DFT results

harmonic transition-state theory on rev-vdW-DF2 run on dissociation of adsorbed CH₃OH into adsorbed CH₃O and H on O-precovered Rh(111) (11.9 O atoms per nm²), simulation cell of 1.01 nm² in the surface plane (remark: this method missed its lab check on clean surfaces' barriers) finished: log10 of the forward rate constant in s⁻¹ (200 °C) = -0.1, log10 of the forward rate constant in s⁻¹ (300 °C) = 2.2, log10 of the forward rate constant in s⁻¹ (400 °C) = 3.8, log10 of the backward rate constant in s⁻¹ (300 °C, per site at unit coverages) = 11.2, log10 of the reaction probability per collision from the gas (300 °C, if the layer doesn't block it) = -8.3
harmonic transition-state theory on optB88-vdW//rev-vdW-DF2 run on dissociation of adsorbed NH₃ into adsorbed NH₂ and H on F-precovered Ir(211) (14.6 F atoms per nm²), simulation cell of 1.09 nm² in the surface plane (remark: the same calculation in rev-vdW-DF2 missed its lab check on clean surfaces' barriers; the layer has a lower arrangement that the search missed; the barrier may be too high, as the path starts above the reactants' lowest state; the surface itself rearranges; the layer rearranges into a higher form than its reference, and a lower one may exist) finished: log10 of the forward rate constant in s⁻¹ (200 °C) = -18.6, log10 of the forward rate constant in s⁻¹ (300 °C) = -13.1, log10 of the forward rate constant in s⁻¹ (400 °C) = -9.2, log10 of the reaction probability per collision from the gas (300 °C, if the layer doesn't block it) = -6.8
harmonic transition-state theory on RPBE//rev-vdW-DF2 run on H₂O* → OH* + H* on Ru(0001) precovered with 1.3 dmbd nm⁻², 1.59 nm² cell, dmbd: 2,3-dimethylbutadiene finished: log10 of the forward rate constant in s⁻¹ (200 °C) = 6.6, log10 of the forward rate constant in s⁻¹ (300 °C) = 7.6, log10 of the forward rate constant in s⁻¹ (400 °C) = 8.4, log10 of the backward rate constant in s⁻¹ (300 °C, per site at unit coverages) = 5.0
harmonic transition-state theory on r²SCAN+rVV10//rev-vdW-DF2 run on dissociation of adsorbed HCHO into adsorbed HCO and H on I-precovered Mo(110) (6.2 I atoms per nm²), simulation cell of 1.12 nm² in the surface plane (remark: the same calculation in rev-vdW-DF2 missed its lab check on clean surfaces' barriers) finished: log10 of the forward rate constant in s⁻¹ (200 °C) = 10.4, log10 of the forward rate constant in s⁻¹ (300 °C) = 10.9, log10 of the forward rate constant in s⁻¹ (400 °C) = 11.2, log10 of the backward rate constant in s⁻¹ (300 °C, per site at unit coverages) = 3.3